First-principles data

Crystal & System & Theory & Remark & Result \\
\hline
amorphous HfO2 between TiN(001) electrodes with 5.2 more O per nm² & O vacancy (2.1 Å into the amorphous HfO2 from the electrode's outer plane; nearest its centre are O at 0.8 Å, Hf at 2.1 Å and Ti at 2.3 Å) in a stack & PBEsol on r2SCAN geometries & atoms' shifts narrowly missed their lab check; one small model of the interface; the stack has a lower, rebuilt form; includes a wider rearrangement of the stack; atoms move off their sites & initial-state O 1s binding-energy shift caused by the defect (one atom 2.8 Å from the defect's centre) 0.04 eV; initial-state O 1s binding-energy shift caused by the defect (one atom 2.9 Å from the defect's centre) 0.04 eV; initial-state N 1s binding-energy shift caused by the defect (one atom 3.0 Å from the defect's centre) 0.13 eV; initial-state N 1s binding-energy shift caused by the defect (one atom 3.2 Å from the defect's centre) 0.09 eV; initial-state O 1s binding-energy shift caused by the defect (one atom 3.3 Å from the defect's centre) 0.18 eV; initial-state N 1s binding-energy shift caused by the defect (one atom 3.3 Å from the defect's centre) 0.09 eV \\
m-HfO$_{2}$(001)/a-SiO$_{2}$ heterostructure & O vacancy (charge -1; spin moment 1 μB; 0.5 Å into the monoclinic HfO2 from the interface; nearest its centre are Si at 1.8 Å, Hf at 2.0 Å and Hf at 2.4 Å) in a stack & PBEsol on HSE06 geometries & atoms' shifts narrowly missed their lab check; one small model of the interface & initial-state O 1s binding-energy shift caused by the defect (one atom 3.2 Å from the defect's centre) -0.34 eV; initial-state O 1s binding-energy shift caused by the defect (one atom 3.3 Å from the defect's centre) -1.75 eV; initial-state O 1s binding-energy shift caused by the defect (one atom 3.4 Å from the defect's centre) -0.26 eV; initial-state O 1s binding-energy shift caused by the defect (one atom 3.6 Å from the defect's centre) -0.63 eV; initial-state Hf 4f binding-energy shift caused by the defect (one atom 3.6 Å from the defect's centre) -0.18 eV \\